Computed values

Li3CdTl2 (space group P4/mmm) / r2SCAN / enthalpy of formation -0.25 eV atom⁻¹